compound, case, method, remark, result
gas-phase reaction of Ga(CH3)3 with (CH3)3CNH2 to form Ga((CH3)3CNH)(CH3)2 by proton transfer and CH4 elimination, -, transition-state theory with Eckart tunneling on PBE0-D3(BJ)//ωB97X-D3(BJ), the same calculation in ωB97M-V missed its lab check on rates, log₁₀ of the rate coefficient in cm³ molecule⁻¹ s⁻¹ at 100 °C in the high-pressure limit -21.9; log₁₀ of the rate coefficient in cm³ molecule⁻¹ s⁻¹ at 200 °C in the high-pressure limit -20.6; log₁₀ of the rate coefficient in cm³ molecule⁻¹ s⁻¹ at 300 °C in the high-pressure limit -19.6; log₁₀ of the rate coefficient in cm³ molecule⁻¹ s⁻¹ at 400 °C in the high-pressure limit -18.9
protonolysis reaction TiCl4(g) + CH3SH(g) → Ti(CH3S)Cl3(g) + HCl(g), -, transition-state theory with Eckart tunneling on PBE0-D3(BJ)//ωB97X-D3(BJ), the same calculation in ωB97M-V missed its lab check on rates, log₁₀ of the rate coefficient in cm³ molecule⁻¹ s⁻¹ at 100 °C in the high-pressure limit -22.2; log₁₀ of the rate coefficient in cm³ molecule⁻¹ s⁻¹ at 200 °C in the high-pressure limit -20.4; log₁₀ of the rate coefficient in cm³ molecule⁻¹ s⁻¹ at 300 °C in the high-pressure limit -19.2; log₁₀ of the rate coefficient in cm³ molecule⁻¹ s⁻¹ at 400 °C in the high-pressure limit -18.3
gas-phase protonolysis CpRh(CO)2 + CH3SH → Rh(CH3S)(CO)2 + CpH, -, transition-state theory with Eckart tunneling on r2SCAN-D4//ωB97X-D3(BJ), "the same calculation in ωB97M-V missed its lab check on rates; part of the path wasn't followed, so the barrier may be higher", log₁₀ of the rate coefficient in cm³ molecule⁻¹ s⁻¹ at 100 °C in the high-pressure limit -23.6; log₁₀ of the rate coefficient in cm³ molecule⁻¹ s⁻¹ at 200 °C in the high-pressure limit -20.7; log₁₀ of the rate coefficient in cm³ molecule⁻¹ s⁻¹ at 300 °C in the high-pressure limit -19.3; log₁₀ of the rate coefficient in cm³ molecule⁻¹ s⁻¹ at 400 °C in the high-pressure limit -18.6
the gas-phase protolysis GeCl4 + CH3CH2OH → GeCl3OCH2CH3 + HCl, -, transition-state theory with Eckart tunneling on CCSD(T)//ωB97X-D3(BJ), "the same calculation in ωB97M-V missed its lab check on rates; its basis overbinds saddles with such heavy atoms, so the barrier is probably too low", log₁₀ of the rate coefficient in cm³ molecule⁻¹ s⁻¹ at 100 °C in the high-pressure limit -24.1; log₁₀ of the rate coefficient in cm³ molecule⁻¹ s⁻¹ at 200 °C in the high-pressure limit -22.1; log₁₀ of the rate coefficient in cm³ molecule⁻¹ s⁻¹ at 300 °C in the high-pressure limit -20.8; log₁₀ of the rate coefficient in cm³ molecule⁻¹ s⁻¹ at 400 °C in the high-pressure limit -19.8
gas-phase abstraction from SiH2Cl2 by atomic bromine to form SiHCl2 and HBr, -, transition-state theory with Eckart tunneling on PW6B95-D3(BJ)//ωB97X-D3(BJ), -, log₁₀ of the rate coefficient in cm³ molecule⁻¹ s⁻¹ at 100 °C in the high-pressure limit -11.9; log₁₀ of the rate coefficient in cm³ molecule⁻¹ s⁻¹ at 200 °C in the high-pressure limit -11.5; log₁₀ of the rate coefficient in cm³ molecule⁻¹ s⁻¹ at 300 °C in the high-pressure limit -11.3; log₁₀ of the rate coefficient in cm³ molecule⁻¹ s⁻¹ at 400 °C in the high-pressure limit -11.1
gas-phase oxidative addition WCp2 + SiH2Cl2 → W(SiH2Cl)Cp2Cl, -, transition-state theory with Eckart tunneling on ωB97M-V//ωB97X-D3(BJ), "this method missed its lab check on rates; needs a change of spin, so may be far slower; overstated, as the saddle lies below the reactants; may be far slower at low pressure; strong spin-orbit coupling is left out", common logarithm of the limiting high-pressure second-order rate constant in cm³/(molecule·s) at 100 °C via the triplet pathway -16.5; common logarithm of the limiting high-pressure second-order rate constant in cm³/(molecule·s) at 200 °C via the triplet pathway -16.2; common logarithm of the limiting high-pressure second-order rate constant in cm³/(molecule·s) at 300 °C via the triplet pathway -15.9; common logarithm of the limiting high-pressure second-order rate constant in cm³/(molecule·s) at 400 °C via the triplet pathway -15.7
gas-phase oxidative addition NbHCp2 + H2O → NbH2Cp2(OH), -, transition-state theory with Eckart tunneling on PBE0-D3(BJ)//ωB97X-D3(BJ), "the same calculation in ωB97M-V missed its lab check on rates; needs a change of spin, so may be far slower; may be far slower at low pressure", "log₁₀ k_∞ at 100 °C (singlet PES, k_∞ in cm³ molec⁻¹ s⁻¹) -18.1; log₁₀ k_∞ at 200 °C (singlet PES, k_∞ in cm³ molec⁻¹ s⁻¹) -17.3; log₁₀ k_∞ at 300 °C (singlet PES, k_∞ in cm³ molec⁻¹ s⁻¹) -16.8; log₁₀ k_∞ at 400 °C (singlet PES, k_∞ in cm³ molec⁻¹ s⁻¹) -16.3"
the gas-phase silylation Mo(N(CH3)2)4 + Si2H6 → Mo(N(CH3)2)3(SiH3) + SiH3N(CH3)2, -, transition-state theory with Eckart tunneling on ωB97M-V//ωB97X-D3(BJ), "not checked against measurements; needs a change of spin, so may be far slower; another path may be far faster", "log₁₀ k_∞ at 100 °C (singlet PES, k_∞ in cm³ molec⁻¹ s⁻¹) -26.1; log₁₀ k_∞ at 200 °C (singlet PES, k_∞ in cm³ molec⁻¹ s⁻¹) -23.9; log₁₀ k_∞ at 300 °C (singlet PES, k_∞ in cm³ molec⁻¹ s⁻¹) -22.4; log₁₀ k_∞ at 400 °C (singlet PES, k_∞ in cm³ molec⁻¹ s⁻¹) -21.4"
the gas-phase protolysis SiH2I2 + H2O2 → SiH2IOOH + HI, -, transition-state theory with Eckart tunneling on PBE0-D3(BJ)//ωB97X-D3(BJ), "the same calculation in ωB97M-V missed its lab check on rates; part of the path wasn't followed, so the barrier may be higher", log₁₀ of the rate coefficient in cm³ molecule⁻¹ s⁻¹ at 100 °C in the high-pressure limit -21.5; log₁₀ of the rate coefficient in cm³ molecule⁻¹ s⁻¹ at 200 °C in the high-pressure limit -19.9; log₁₀ of the rate coefficient in cm³ molecule⁻¹ s⁻¹ at 300 °C in the high-pressure limit -18.9; log₁₀ of the rate coefficient in cm³ molecule⁻¹ s⁻¹ at 400 °C in the high-pressure limit -18.1
the gas-phase protolysis SiH2I2 + PH3 → PH2SiH2I + HI, -, transition-state theory with Eckart tunneling on PBE0-D3(BJ)//ωB97X-D3(BJ), the same calculation in ωB97M-V missed its lab check on rates, log₁₀ of the rate coefficient in cm³ molecule⁻¹ s⁻¹ at 100 °C in the high-pressure limit -25.0; log₁₀ of the rate coefficient in cm³ molecule⁻¹ s⁻¹ at 200 °C in the high-pressure limit -22.5; log₁₀ of the rate coefficient in cm³ molecule⁻¹ s⁻¹ at 300 °C in the high-pressure limit -20.8; log₁₀ of the rate coefficient in cm³ molecule⁻¹ s⁻¹ at 400 °C in the high-pressure limit -19.6
gas-phase protolysis Ru(acac)2(CO)2 + HI → Ru(acac)I(CO)2 + Hacac, "Hacac: acetylacetone (enol), acac: acetylacetonate", transition-state theory with Eckart tunneling on ωB97M-V//ωB97X-D3(BJ) (ωB97X-V for some structures), this method missed its lab check on rates, log₁₀ of the rate coefficient in cm³ molecule⁻¹ s⁻¹ at 100 °C in the high-pressure limit -21.0; log₁₀ of the rate coefficient in cm³ molecule⁻¹ s⁻¹ at 200 °C in the high-pressure limit -19.4; log₁₀ of the rate coefficient in cm³ molecule⁻¹ s⁻¹ at 300 °C in the high-pressure limit -18.4; log₁₀ of the rate coefficient in cm³ molecule⁻¹ s⁻¹ at 400 °C in the high-pressure limit -17.6
gas-phase ligand-exchange reaction NbI5 + SiCl4 → NbClI4 + SiCl3I, -, transition-state theory with Eckart tunneling on PBE0-D3(BJ)//ωB97X-D3(BJ), not checked against measurements, log₁₀ of the rate coefficient in cm³ molecule⁻¹ s⁻¹ at 100 °C in the high-pressure limit -28.0; log₁₀ of the rate coefficient in cm³ molecule⁻¹ s⁻¹ at 200 °C in the high-pressure limit -25.4; log₁₀ of the rate coefficient in cm³ molecule⁻¹ s⁻¹ at 300 °C in the high-pressure limit -23.7; log₁₀ of the rate coefficient in cm³ molecule⁻¹ s⁻¹ at 400 °C in the high-pressure limit -22.4
gas-phase reaction between Ga(C2H5)3 and CH3 yielding Ga(C2H4)(C2H5)2 and CH4 by abstraction, -, transition-state theory with Eckart tunneling on ωB97M-V//ωB97X-D3(BJ), -, log₁₀ of the rate coefficient in cm³ molecule⁻¹ s⁻¹ at 100 °C in the high-pressure limit -18.7; log₁₀ of the rate coefficient in cm³ molecule⁻¹ s⁻¹ at 200 °C in the high-pressure limit -17.7; log₁₀ of the rate coefficient in cm³ molecule⁻¹ s⁻¹ at 300 °C in the high-pressure limit -16.9; log₁₀ of the rate coefficient in cm³ molecule⁻¹ s⁻¹ at 400 °C in the high-pressure limit -16.3
gas-phase protolysis NbH3Cp2 + CH3OH → NbH3(CH3O)Cp + CpH, -, transition-state theory with Eckart tunneling on PW6B95-D3(BJ)//ωB97X-D3(BJ), the same calculation in ωB97M-V missed its lab check on rates, log₁₀ of the rate coefficient in cm³ molecule⁻¹ s⁻¹ at 100 °C in the high-pressure limit -35.2; log₁₀ of the rate coefficient in cm³ molecule⁻¹ s⁻¹ at 200 °C in the high-pressure limit -30.7; log₁₀ of the rate coefficient in cm³ molecule⁻¹ s⁻¹ at 300 °C in the high-pressure limit -27.7; log₁₀ of the rate coefficient in cm³ molecule⁻¹ s⁻¹ at 400 °C in the high-pressure limit -25.6
protonolysis reaction BBr3(g) + CH3C(O)OH(g) → BBr2OC(CH3)(O)(g) + HBr(g), -, transition-state theory with Eckart tunneling on r2SCAN-D4//ωB97X-D3(BJ), "the same calculation in ωB97M-V missed its lab check on rates; overstated, as the saddle lies below the reactants", log₁₀ of the rate coefficient in cm³ molecule⁻¹ s⁻¹ at 100 °C in the high-pressure limit -10.3; log₁₀ of the rate coefficient in cm³ molecule⁻¹ s⁻¹ at 200 °C in the high-pressure limit -11.2; log₁₀ of the rate coefficient in cm³ molecule⁻¹ s⁻¹ at 300 °C in the high-pressure limit -11.8; log₁₀ of the rate coefficient in cm³ molecule⁻¹ s⁻¹ at 400 °C in the high-pressure limit -12.2
the gas-phase ligand exchange Mo(CH2CHCH2)Cp(CO)2 + Al(CH3)2Cl → MoCpCl(CO)2 + Al(CH2CHCH2)(CH3)2, -, transition-state theory with Eckart tunneling on r2SCAN-D4//ωB97X-D3(BJ), not checked against measurements; one step's saddle wasn't found in DFT, log₁₀ of the rate coefficient in cm³ molecule⁻¹ s⁻¹ at 100 °C in the high-pressure limit -32.1; log₁₀ of the rate coefficient in cm³ molecule⁻¹ s⁻¹ at 200 °C in the high-pressure limit -27.0; log₁₀ of the rate coefficient in cm³ molecule⁻¹ s⁻¹ at 300 °C in the high-pressure limit -24.3; log₁₀ of the rate coefficient in cm³ molecule⁻¹ s⁻¹ at 400 °C in the high-pressure limit -22.8